| crystal | symmetry | system | theory | lowest optical phonon at the zone centre (negative if imaginary) [cm⁻¹] |
|---|---|---|---|---|
| ordered AlP₀.₂₅As₀.₇₅ | Pmm2, orthorhombic | - | DFT (PBEsol) | 83.99 |
| ordered AlP₀.₅Sb₀.₅ | R3̄m, rhombohedral | - | DFT (PBEsol) | 112.5 |
| Re₃Cr₃Pt₂ | Amm2, orthorhombic | - | PET-OMat-S (machine-learned potential) | 102.7 |
| ordered Mo₅Ge₁.₅Si₁.₅ | Fmm2, orthorhombic | - | MACE-MPA-0 (machine-learned potential) | 78.04 |
| HfNbTiN₃ | P3m1, trigonal | - | PET-OMat-S (machine-learned potential) | 112.4 |
| SnSi₅ | I4̄m2, tetragonal | on the lattice of GeSi5 | GFN1-xTB (tight binding) | 52.41 |
| Ga₄N₃P | P4̄3m, cubic | - | DFT (r2SCAN) | 157.9 |
| InBNP | P-6m2 | - | rVV10 | -143.2 |
| CaMg4Mn | P-6m2 | - | MACE-MPA-0 (machine-learned potential) | 32.32 |
| As₂GaAl₂N₅ | R3m, rhombohedral | - | PET-OMAD-S (machine-learned potential) | -53.35 |
| BaHgS₂ | R3̄m, rhombohedral | - | SevenNet-l3i5 (machine-learned potential) | 49.65 |
| ordered AlP₀.₅As₀.₅ | P3m1, trigonal | - | GFN1-xTB (tight binding) | 44.22 |
| In5Sb4Bi | R3m | - | PET-OMAD-S+D3(BJ) (machine-learned potential) | 22.45 |
| Hf₂Zn | I4/mmm, tetragonal | - | DFT (PBEsol) | 122.4 |
| ScAlO₃ (scandium aluminate) | R3c, rhombohedral | at 2 GPa | DFT (PBEsol) | 239.0 |
| BC2P | P2221 | - | MACE-MPA-0 (machine-learned potential) | 243.0 |